Computed values

1. monoclinic PtRh3Te8 (C2/m): r2SCAN+rVV10 unscreened plasma energy of free electrons 4.61 eV, least unscreened plasma energy over polarisations 3.79 eV, lowest plasmon 18.98 eV, plasmonic quality −ε1/ε2 at 633 nm 0.02, sunlight absorbed by an opaque piece 41 %, daylight through a 10 nm film 21 %
2. tetragonal Ti2Fe3Al (P4/mmm): r²SCAN reflectance (450 nm) 58 %, reflectance (550 nm) 54 %, reflectance (633 nm) 54 %, reflectance (650 nm) 54 %
3. triclinic In2Ga3Sn2 (P-1), 119Sn Mössbauer spectroscopy: r²SCAN isomer shift against CaSnO3 or SnO2 (Sn) 2.53 mm/s, quadrupole splitting (Sn) 0.37 mm/s, field gradient Vzz (Sn) -4.46 ×10²¹ V/m², field gradient's asymmetry (Sn) 0.17
4. tetragonal Tl4TeBr2 (I-42d): r2SCAN+rVV10 shifted to the HSE06 gap computed onset above band gap 0.30 eV, onset of direct absorption at 10 per μm 2.46 eV, direct absorption at 589 nm 4.2 per μm, efficiency of an ideal solar cell 0.5 μm thick by direct absorption 22.5 %